First-principles data

| formula | space group | system | functional | remark | surface energy [J/m²] |
|---|---|---|---|---|---|
| Y2Ni2Cu3 | C2/m | (100) slab, 13.2 Å film | DFT-LDA | doubtful: it includes the strain energy of another functional's geometry | 1.4 |
| Sc3MnAl3Si2 | P-62m | (10-10) surface, 22.8 Å film | HSE06 hybrid DFT | not the ground state; doubtful: it includes the strain energy of another functional's geometry | 1.5 |
| Ba2Rh2Zn | R-3m | (11-20) surface, 6.7 Å film | r2SCAN meta-GGA | - | 0.6 |
| TiPtAu | P4/nmm | (100) slab, 10.1 Å film | r2SCAN meta-GGA | - | 2.2 |
| ordered Ga0.4Al0.6Sb | I-4m2 | (100) slab, 6.5 Å film | DFT-LDA | doubtful: it includes the strain energy of another functional's geometry | 0.7 |
| Pt7Ag4 | C2/m | (100) slab, 8.9 Å film | GGA-PBEsol | - | 1.6 |
| SrIn5 | P6/mmm | (10-10) slab, 4.5 Å film | HSEsol | doubtful: it includes the strain energy of another functional's geometry | 0.7 |
| Ti2Si | I4/mcm | (100) slab, 15.2 Å film | r2SCAN meta-GGA | - | 2.9 |
| Fe4Ni | R-3m | (10-11) surface, 6.3 Å film | r²SCAN+rVV10 | - | 2.7 |
| CaAl2Se4 | I422 | (100) slab, 3.7 Å film | GGA-PBEsol | - | 0.2 |
| In5AlAs6 | P31m | (10-10) slab, 19.1 Å film | r²SCAN+D3(BJ) | - | 0.7 |
| MnIr3 | P-6m2 | (11-20) slab, 4.0 Å film | MACE-MPA-0 (machine-learned potential) | - | 2.5 |
| CaAlAsO | P63mc | (11-20) slab, 9.7 Å film | r²SCAN+D3(BJ) | - | 1.1 |
| Y5Bi4S | I4/m | (110) surface, 13.6 Å film | HSE06 hybrid DFT | doubtful: it includes the strain energy of another functional's geometry | 0.8 |
| ScZn2 | P63/mmc | (10-10) slab, 9.0 Å film | r²SCAN+rVV10 | - | 1.6 |
| FeCo5 | Cmmm | (010) surface, 21.0 Å film | MEAM (force field) | - | 2.4 |
| Ce2O2S | P-3m1 | (10-11) slab, 12.1 Å film | GGA-PBEsol | - | 1.3 |
| CoAuSn4 | P4/mmm | (101) slab, 7.4 Å film | GGA-PBEsol | - | 0.6 |
| NaCa3Bi2H | Immm | (100) slab, 11.5 Å film | r2SCAN meta-GGA | - | 0.9 |
| Y3PSe2 | P-3m1 | (10-10) slab, 13.8 Å film | PET-OMat-S (machine-learned potential) | - | 1.0 |
| V2AuS4 | Imm2 | (110) surface, 12.3 Å film | r2SCAN meta-GGA | - | 0.9 |
| HfZr2Ru3 | P-3m1 | (10-10) surface, 11.8 Å film | PET-MAD-S 1.6 (machine-learned potential) | - | 2.6 |
| In4SbTe3 | I4/mmm | (100) slab, 15.3 Å film | GGA-PBEsol | - | 0.3 |
| Mo2CSi | P-6m2 | (11-20) surface, 5.9 Å film | GGA-PBEsol | - | 2.6 |
| FeCo5Ni2 | I4/mmm | (100) slab, 3.5 Å film | r2SCAN meta-GGA | - | 2.4 |
| KZrSe2F | P21/m | (010) slab, 5.7 Å film | r²SCAN+SOC | doubtful: it includes the strain energy of another functional's geometry | 0.6 |
| CuBiSF2 | Cmcm | (100) slab, 3.8 Å film | r2SCAN meta-GGA | - | 0.2 |
| BaAu2GaSi | P4/nmm | (100) slab, 9.1 Å film | WC | doubtful: it includes the strain energy of another functional's geometry | 0.9 |
| Ta3W2Mo2 | P-1 | (100) surface, 8.1 Å film | vdW-DF-cx | doubtful: it includes the strain energy of another functional's geometry | 3.5 |
| Na4InBr5 | I4/m | (100) slab, 19.2 Å film | PET-MAD-S 1.6+D3(BJ) (machine-learned potential) | - | 0.3 |
| RbTlO | C2/m | (010) surface, 11.0 Å film | HISS+SOC | doubtful: it includes the strain energy of another functional's geometry | 0.3 |
| HfCoNiIn | F-43m | (110) slab, 6.6 Å film | GGA-PBEsol | - | 1.8 |